Formula, Symmetry, Case, expt., Method, Remark, Formation energy [eV per atom]
monoclinic yttrium niobate, P2/c, started as Pc, -, MACE-MPA-0 (machine-learned potential), -, -3.27
monoclinic WV3SeTe7, Pm, -, -, DFT (LDA), doubtful: it includes the strain energy of another functional's geometry, -0.30
trigonal Ti2Nb3WN6, P3m1, -, -, SevenNet-l3i5 (machine-learned potential), -, -1.04
rhombohedral SnGe2Sb2S6, R3m, -, -, rev-vdW-DF2, doubtful: the reference from which the result counts may be unsound, -0.34
tetragonal In6GaP5As2, I4mm, -, -, LAK, doubtful: it includes the strain energy of another functional's geometry, -0.03
orthorhombic SmCr6Pb4, Amm2, -, -, DFT (PBE), -, 0.50
orthorhombic ScNiF5, Cmcm, -, -, PBE+U, -, -3.35
BaCaHf2O6, I-42m, -, -, DFT (PBE), -, -3.35
B1 lead telluride, -, -, "formation enthalpy = -0.364 eV/atom (NaCl type (B1), 298 K)", PW91, -, -0.41
hexagonal KCo2Al9, P6/mmm, -, -, MACE-MPA-0 (machine-learned potential), -, -0.29
trigonal Na3V3O8, P-3m1, -, -, PBE+U, -, -2.37
rhombohedral ScInGa2O6, R3, R3 order with 50% unlike pairs, -, DFT (LDA), doubtful: it includes the strain energy of another functional's geometry, -2.50